protonolysis reaction SiH(CH$_3$)$_3$(g) + N$_2$H$_4$(g) → SiH(CH$_3$)$_2$(NHNH$_2$)(g) + CH$_4$(g) by r2SCAN-D4//ωB97X-D3(BJ) -> enthalpy of reaction at 298 K -60.0 kJ/mol
gas-phase reaction Sn(OMe)4 + NH3 → Sn(NH2)(OMe)3 + MeOH by ωB97M-V//PBE0-D3(BJ) (remark: not checked against measurements) -> reaction enthalpy at 298 K 13.7 kJ/mol, ΔG$_r$ at 298 K and 1 bar 6 kJ/mol, ΔG$_r$ at 500 K and 1 bar -1 kJ/mol, ΔG$_r$ at 700 K and 1 bar -8 kJ/mol
protonolysis reaction InCl$_3$(g) + HCOOH(g) → In(HCOO)Cl$_2$(g) + HCl(g) by ωB97M-V//ωB97X-D3(BJ) -> enthalpy of reaction at 298 K -3.8 kJ/mol, reaction Gibbs energy Δ$_r$G at 100 °C and 1 bar 5.5 kJ/mol, reaction Gibbs energy Δ$_r$G at 200 °C and 1 bar 7.9 kJ/mol, reaction Gibbs energy Δ$_r$G at 300 °C and 1 bar 10.3 kJ/mol, reaction Gibbs energy Δ$_r$G at 400 °C and 1 bar 12.5 kJ/mol
gas-phase reaction Zn(NEtMe)2 + H2S → Zn(NEtMe)(SH) + HNEtMe by r2SCAN-D4//PBE0-D3(BJ) (remark: not checked against measurements) -> reaction enthalpy at 298 K -76.7 kJ/mol
exchange reaction MoF$_5$(g) + Zn(C$_2$H$_5$)$_2$(g) → Mo(C$_2$H$_5$)F$_4$(g) + Zn(C$_2$H$_5$)F(g) by ωB97M-V//ωB97X-D3(BJ) (remark: not checked against measurements) -> enthalpy of reaction at 298 K -50.9 kJ/mol, reaction Gibbs energy Δ$_r$G at 100 °C and 1 bar -50.5 kJ/mol, reaction Gibbs energy Δ$_r$G at 200 °C and 1 bar -51.0 kJ/mol, reaction Gibbs energy Δ$_r$G at 300 °C and 1 bar -51.6 kJ/mol, reaction Gibbs energy Δ$_r$G at 400 °C and 1 bar -52.3 kJ/mol
ZnCl$_2$ + SiH$_3$ → ZnCl + SiH$_3$Cl (abstraction, gas phase) by ωB97M-V//ωB97X-D3(BJ) -> enthalpy of reaction at 298 K -33.6 kJ/mol, reaction Gibbs energy Δ$_r$G at 100 °C and 1 bar -35.2 kJ/mol, reaction Gibbs energy Δ$_r$G at 200 °C and 1 bar -35.8 kJ/mol, reaction Gibbs energy Δ$_r$G at 300 °C and 1 bar -36.3 kJ/mol, reaction Gibbs energy Δ$_r$G at 400 °C and 1 bar -36.8 kJ/mol
the gas-phase reaction MoOF4 + SiH3NHSiH3 → Mo(N(SiH3)2)(OH)F4, second reactant: a molecular model of an imide bridge; surface modeled: silicon nitride by PBE0-D3(BJ)//ωB97X-D3(BJ) (remark: not checked against measurements) -> enthalpy of reaction at 298 K 52.8 kJ/mol
the gas-phase reaction HCOOH → H2O + CO by ωB97M-V//PBE0-D3(BJ) (remark: not checked against measurements) -> reaction enthalpy at 298 K 31.1 kJ/mol
gas-phase reaction Rh(thd)(CO)2 + NH3 → Rh(NH2)(CO)2 + Hthd, thd: 2,2,6,6-tetramethyl-3,5-heptanedionato by ωB97M-V//PBE0-D3(BJ) (remark: not checked against measurements) -> reaction enthalpy at 298 K 159.5 kJ/mol, ΔG$_r$ at 298 K and 1 bar 142 kJ/mol, ΔG$_r$ at 500 K and 1 bar 129 kJ/mol, ΔG$_r$ at 700 K and 1 bar 116 kJ/mol
the gas-phase reaction Nb(CH3)3Cl2 → Nb(CH3)2Cl2 + CH3 by rev-vdW-DF2//PBE0-D3(BJ) (remark: not checked against measurements) -> reaction enthalpy at 298 K 213.6 kJ/mol
gas-phase reaction Hf(CH3)2Cp2 + Si(O)(OSiH3)2 → Hf(OSi(CH3)(OSiH3)2)(CH3)Cp2, second reactant: a molecular model of a silanone, which is an Si=O; surface modeled: silica by ωB97M-V//ωB97X-D3(BJ) (remark: not checked against measurements) -> enthalpy of reaction at 298 K -396.8 kJ/mol, reaction Gibbs energy Δ$_r$G at 100 °C and 1 bar -320.1 kJ/mol, reaction Gibbs energy Δ$_r$G at 200 °C and 1 bar -298.9 kJ/mol, reaction Gibbs energy Δ$_r$G at 300 °C and 1 bar -277.8 kJ/mol, reaction Gibbs energy Δ$_r$G at 400 °C and 1 bar -256.7 kJ/mol
gas-phase reaction Cu(iPr-amd) → CuH + CH3CH(CH3)NC(CH3)NC(CH3)CH3, iPr-amd: N,N'-diisopropylacetamidinate by ωB97M(2)//PBE0-D3(BJ) (remark: not checked against measurements) -> reaction enthalpy at 298 K 143.2 kJ/mol